DFT results

crystal	system	theory	remark	result
polar orthorhombic (Pca21) ZrO2 with Fe on 6.25% of the cation sites and compensating vacancies on 1.56% of the O sites	stress-free, one quasi-random Zr30Fe2O63 cell, single domain, axis 1 the long one and 3 along the polarization as counted from fluorite	r2SCAN meta-GGA	not checked against measurements	piezoelectric constant e33 -1.18 C/m²; piezoelectric constant e31 -1.80 C/m²; piezoelectric constant e32 -1.83 C/m²; piezoelectric constant e15 -0.26 C/m²; piezoelectric constant e24 0.82 C/m²
wurtzite AlN containing 33.3 at.% gadolinium relative to total cations	(0001) film at +2% biaxial strain, one quasi-random Al32Gd16N48 cell, single domain	r2SCAN+rVV10	not checked against measurements	piezoelectric constant e33 2.14 C/m²; piezoelectric constant e31 -0.66 C/m²; piezoelectric constant e15 -0.31 C/m²; piezoelectric constant e31,f of a clamped film -1.73 C/m²
wurtzite-type Al0.83Sc0.17N with charge-balanced vacancy concentrations of 2.08% on the cation sublattice and 2.08% on the N sublattice	stress-free, one quasi-random Al39Sc8N47 cell, single domain	r2SCAN+rVV10	-	piezoelectric constant e33 2.07 C/m²; piezoelectric constant e31 -0.62 C/m²; piezoelectric constant e15 -0.27 C/m²; piezoelectric constant e31,f of a clamped film -1.57 C/m²
polar orthorhombic (Pca21) Hf0.5Zr0.5O2 with Ga on 12.5% of the cation sites and compensating vacancies on 3.12% of the O sites	stress-free, one quasi-random Hf14Zr14Ga4O62 cell, single domain, axis 1 the long one and 3 along the polarization as counted from fluorite	DFT (PBEsol)	not checked against measurements	piezoelectric constant e33 -1.40 C/m²; piezoelectric constant e31 -1.43 C/m²; piezoelectric constant e32 -1.62 C/m²; piezoelectric constant e15 -0.12 C/m²; piezoelectric constant e24 0.63 C/m²
wurtzite GaN with 8.33% Mg and 8.33% Hf on the cation sublattice	stress-free, one quasi-random Ga40Mg4Hf4N48 cell, single domain	DFT (PBEsol)	not checked against measurements	piezoelectric constant e33 1.23 C/m²; piezoelectric constant e31 -0.49 C/m²; piezoelectric constant e15 -0.29 C/m²; piezoelectric constant e31,f of a clamped film -0.90 C/m²